- antifluorite Rb2Te (Fm-3m): r2SCAN+rVV10 and r2SCAN electron Frohlich coupling 2.14, electron polaron binding 31 meV, electron polaron mass 0.47 m_e, hole Frohlich coupling 8.49, mean longitudinal polar phonon 14 meV
- CsKNi(CN)4 (C2/c): r2SCAN electron Frohlich coupling 11.2, hole Frohlich coupling 27.5, mean longitudinal polar phonon 18 meV
- Ca3GeN3 (R-3): r2SCAN electron Frohlich coupling 1.38, electron polaron binding 88 meV, electron polaron mass 1.1 m_e, hole Frohlich coupling 1.91, hole polaron binding 124 meV, hole polaron mass 2.2 m_e
- Sr3GeN3 (R-3): r2SCAN electron Frohlich coupling 1.34, electron polaron binding 71 meV, electron polaron mass 1.2 m_e, hole Frohlich coupling 1.60, hole polaron binding 86 meV, hole polaron mass 1.5 m_e